{"compound": "C12H28Br12Cu6N4Pb", "space_group": "R-3", "method": "r²SCAN+rVV10 shifted to the HSE06 gap", "RI (long-wavelength limit)": 1.89, "optical permittivity ε_opt": 3.57, "real part of the complex refractive index at 589 nm": 1.94, "zero-frequency electronic birefringence Δn(0)": 0.030, "birefringence Δn at 589 nm": 0.033, "νd": 24}
{"compound": "BeCN2", "space_group": "Cm", "method": "r²SCAN+rVV10", "conduction-band mass along the layers [m_e]": 0.83, "electron density-of-states effective mass [m_e]": 2.4, "effective density of states at the conduction band edge at 300 K [cm⁻³]": 9.6e+19, "energy of the next conduction band above the lowest one [eV]": 3.98, "hole effective mass mp* [m_e]": 0.99, "effective mass of holes within the layers [m_e]": 0.66}